Computed values

| compound | symmetry | system | functional | remark | calculated electronic gap between occupied and empty levels [eV] |
|---|---|---|---|---|---|
| PbSn4S5 | I4 | neutral vacancy on the S sublattice (V_{S}) (next to 1 Pb and 5 Sn), 30-atom simulation cell | revTPSS | doubtful: the cells may differ in a second way, such as a distortion that only some of them made, so their differences needn't come from the stated change | 0.148 |